Calculated properties

* Li₂C₂ (lithium carbide) (Immm, #71): r²SCAN shifted to the HSE06 gap onset of direct absorption at 1 per μm 4.84 eV, computed onset above band gap 0.11 eV, onset of direct absorption at 10 per μm 5.17 eV, direct absorption at 589 nm 0.00 per μm, efficiency of an ideal solar cell 0.5 μm thick by direct absorption 0.0 %
* MgSeO₄ (I4̄, #82): r²SCAN shifted to the HSE06 gap onset of direct absorption at 1 per μm 6.88 eV, computed onset above band gap 0.59 eV, onset of direct absorption at 10 per μm 7.35 eV, direct absorption at 589 nm 0.00 per μm, efficiency of an ideal solar cell 0.5 μm thick by direct absorption 0.0 %